Simulation summary

Calculations on SnP₂S₆ (space group R3) with r²SCAN+rVV10 yield a single-crystal elastic constant C15 of 2.5 GPa.

With HSE06, we obtain for PbBiO2At (space group I4mm) a calculated E_gap of 1.9 eV.